Calculated properties

Q: What does r²SCAN ΔSCF on r²SCAN+rVV10 geometries give for a C atom (in C6H18HfN3; bonded to 3 H and N; one of 6 alike) of the adsorbed product of the step N-H* + Hf(NMe2)4 → N-Hf(NMe2)3* + HNMe2 on (NH₂ + H)/GaN(10-10) (one Ga-NH₂ bond per top Ga, one N-H bond per top N) (coverage 1.01 per nm²) (remark: its lab check passed, but had no case like this; the product may have lower forms)?
A: The binding energy Eb of the carbon 1s level with respect to the vacuum level of the surface without adsorbates (calibrated to one measured line) is 289.38 eV.

Task: estimate the rev-vdW-DF2 result for Ru(cyclo[C(CH2CH2)CHCHCHCH])(EtCp) adsorbed on Al/Ru-terminated RuAl(110) (remark: this method missed its lab check; an adsorbate's ring lies on the surface, and has nearly left its metal).
Answer: formation energy, ΔE_form, using solid Ru, CH₄ gas and H₂ gas as references 12.03 eV

Q: What does LAK on r²SCAN geometries give for an O atom (bonded to 2 Ga and 1 Zn; to 2 Ga and 2 Zn without the defect; 2.73 Å from the defect) at an O vacancy holding two H (charge +2; as one H on metal and a hydroxyl; the missing O was bonded to 2 Ga and 1 Zn; nearest metals Ga at 1.6 Å, Zn at 2.7 Å, Ga at 2.8 Å, Ga at 2.8 Å and Ga at 3.1 Å) in amorphous oxide with a metal composition of In:Ga:Zn = 1:2:1 (remark: such values missed their lab check; a learned potential made the glass)?
A: The C_Q(¹⁷O) is 3.52 MHz.

Q: What does transition-state theory on RPBE with r²SCAN+rVV10's prefactor give for a single platinum adatom at an A-type step, with its square microfacet, on Os(0001) (remark: the same calculation in r2SCAN+rVV10 missed its lab check on barriers)?
A: The rate constant k(25 °C) per path for descent of the step by hopping is 3.7e+06 s⁻¹, the rate constant k(100 °C) per path for descent of the step by hopping is 5.1e+07 s⁻¹, the rate constant k(250 °C) per path for descent of the step by hopping is 1e+09 s⁻¹ and the rate constant k(400 °C) per path for descent of the step by hopping is 5.3e+09 s⁻¹.